LAK on r2SCAN geometries run on a-InGaO (In:Ga = 1:5), Ga atom (bonded to 4 O; 3.73 Å from the defect) at an O vacancy (charge +2; the missing O was bonded to 3 Ga; nearest metals Ga at 2.2 Å, Ga at 2.6 Å, Ga at 2.9 Å, Ga at 3.1 Å and Ga at 3.1 Å) (remark: such values missed their lab check; a learned potential made the glass) finished: ⁷¹Ga C_Q = -21.0 MHz
r2SCAN+rVV10 run on amorphous Ga2O3, one N2 molecule, at one cell's bottleneck, in a ring of 6 Ga and 6 O atoms, centred 1.16 Å from the nearest atom of the undisturbed glass, closest contact N to O 2.31 Å (remark: a learned potential made the glass; bonds of the glass change; for the intact gas, which may also react with the glass; a lower path may be missing) finished: length of the jump through the saddle point = 5.8 Å, max. net displacement of a matrix atom in the diffusion jump = 0.6 Å, single-hop migration barrier from the shallower site (coarser settings) = 2.64 eV, single-hop migration barrier from the deeper site (coarser settings) = 3.93 eV
optB86b-vdW on r2SCAN geometries run on WC (P-6m2), Zn migration by the interstitial mechanism (remark: not checked against measurements) finished: barrier to migration parallel to the (001) plane = 2.85 eV, Em (3D), upper bound = 5.48 eV, highest saddle-point energy along the Zn diffusion path relative to bulk Zn = 10.24 eV
RPBE on r2SCAN geometries run on TiSi2 (Cmcm), Os on Ti's site (remark: not checked against measurements) finished: solution energy of Os relative to bulk Os and bulk Ti = 2.60 eV
DFT-HSE06 run on monoclinic HfO2 (P21/c), Ir on Hf's site, charge +2, spin 3/2, about C1 symmetry, nucleus: O with 1 Ir at 1.88 Å and 2 Hf at 2.29 to 2.33 Å, 1.88 Å from the atom with the most spin (remark: the ground state is unsure) finished: Np↑ − Np↓ in the atom's PAW sphere = 0.289 electrons
LDA on r2SCAN+rVV10 geometries run on isolated slab with 6 metal-atom layers built from bulk ferroelectric Pca21 Hf₀.₅Zr₀.₅O₂ in the (111) orientation, polar axis c, Hf and Zr in alternate planes, 1×2 cell, with 2 × (OH⁻ added on the positive face and H⁺ added on the negative face), doped with 2 Y for Hf and 1 O vacancy per 91 Å² cell, dopants in the outermost cation layer at the polarization's negative face (remark: the same calculation in r2SCAN+rVV10 missed its lab check; includes a lasting rearrangement of the host) finished: segregation energy ΔE_seg (zero for Y at the film centre, negative = more stable) = -1.286 eV per Y
rev-vdW-DF2 run on the reaction cyclo[CCCH2CHCCHCH2CH]* → cyclo[CCCHCH2CHCCHCH]* + H* on Pt(111) (remark: not checked against measurements) finished: reaction energy with each species adsorbed separately = 0.11 eV
PBEsol on HSE06 geometries run on HZO (HfZrO₄) (Pc), substitutional Sc on the Hf site, polar orthorhombic phase, Hf and Zr in alternate (001) planes, charge 0, spin 1/2, about C1 symmetry, nucleus: O with 2 Hf at 2.03 to 2.22 Å and 1 Zr at 2.16 Å, 2.58 Å from the atom with the most spin (remark: a lower, rearranged state exists) finished: a_iso(¹⁷O) = -9.32 MHz, electron–nuclear dipolar coupling constant T for ¹⁷O (A∥ = A_iso + 2T) = -19.9 MHz, e²qQ/h for ¹⁷O = 1.79 MHz, spin-up minus spin-down electron count in the atom's Voronoi cell = 0.127 electrons
RPBE//rev-vdW-DF2 run on reaction Ni(CH2CHCH2)(Cp)* → Ni(cyclo[CCHCHCHCH])(CH2CHCH2)* + H* on Ni/Si-terminated NiSi(111) precovered with 3.5 CH3 per nm², 1.16 nm² cell (remark: the barrier may be far too high, as the path may not begin at the reactant's lowest pose; the layer rearranges into a higher form than its reference, and a lower one may exist; it binds differently on the clean surface) finished: ETS(covered) − ETS(clean), both relative to the gas phase = 1.37 eV
DFT-HSE06 run on A-type lanthana, defect pair of substitutional Al on the La site and substitutional F on the O site, charge 0, spin 1/2, on the O site with 6 La at a mean 2.73 Å, about C1 symmetry, nucleus: Al with 4 O at 1.79 to 1.81 Å, part of the defect, 3.95 Å from the atom with the most spin (remark: the cell is far too small for this state; the isotropic part lacks core polarization) finished: smallest-magnitude principal component of A(²⁷Al) = 14.9 MHz, principal ²⁷Al hyperfine coupling of second-largest magnitude = 15.1 MHz, principal ²⁷Al hyperfine coupling of largest magnitude = 16.1 MHz
LAK on r2SCAN geometries run on non-crystalline In–Ga–Zn oxide with [In]:[Ga]:[Zn] = 3:2:1, O atom (bonded to 2 In and 1 Ga; 2.84 Å from the defect) at an O vacancy holding one H (charge -1; as H on metal; the missing O was bonded to 2 In and 2 Ga; nearest metals Ga at 1.6 Å, Ga at 1.7 Å, In at 2.5 Å, In at 2.9 Å and In at 3.5 Å) (remark: such values missed their lab check; a learned potential made the glass; metals trap two of the electrons, and in HSE06 such forms are almost never as stable as charge +1; includes a lasting rearrangement of the glass) finished: ¹⁷O NMR quadrupolar coupling parameter C_Q = 3.40 MHz
PBEsol on r2SCAN geometries run on niobium diboride (NbB₂) (P6/mmm), substitutional Mo on the Nb site (remark: not checked against measurements) finished: solution energy of Mo relative to bulk Mo and bulk Nb = 1.39 eV
r2SCAN on HSE06 geometries run on cubic Y2O3 (Ia-3), F on O's site next to Zr on Y's site, charge +1, spin 1/2, on the Y site with 6 O at a mean 2.28 Å, about C1 symmetry, nucleus: O with 4 Y at 2.24 to 2.32 Å, 3.9 Å from the atom with the most spin (remark: in a test radical the isotropic part was over 25% off the all-electron value) finished: a_iso(¹⁷O) = -10.0 MHz, electron–nuclear dipolar coupling constant T for ¹⁷O (A∥ = A_iso + 2T) = -2.32 MHz
RPBE//rev-vdW-DF2 run on Al(N(CH₃)₂)3Br* → Al(N(CH₃)₂)2Br* + N(CH₃)₂* on the Al-terminated D0₂₃ ZrAl₃(110) surface (remark: this method puts whole depositions too far uphill) finished: reaction energy with each species adsorbed separately = -1.44 eV
r2SCAN+rVV10 run on tetragonal (P42/nmc) ZrO2 with Nd on 6.25% of the cation sites and compensating vacancies on 1.56% of the O sites, clamped to the polar phase's (111) plane at +2% biaxial strain, in its own lowest orientation, one quasi-random Zr30Nd2O63 cell (remark: not checked against measurements; the tetragonal cell is distorted, and is tetragonal only on average) finished: shortest axis of the pseudocubic unit cell = 5.143 Å, intermediate pseudocubic lattice parameter = 5.145 Å, longest pseudocubic lattice parameter = 5.273 Å
DFT-HSE06 run on zeta-niobium(V) oxide, substitutional Ir on the Nb site (remark: a charge may not be stable) finished: zero-phonon line energy E_ZPL for capture of a hole by the defect with charge -1 = 2.26 eV, reorganisation energy λ for hole capture by a centre of charge -1 = 0.96 eV, average phonon energy for hole capture in charge state -1 = 72 meV, lower-bound Huang-Rhys factor for capture of a hole by the defect with charge -1 = 13.4, classical barrier for nonradiative hole capture in charge state -1 = 0.44 eV, free-to-bound emission peak (radiative hole capture, initial q = -1) = 1.30 eV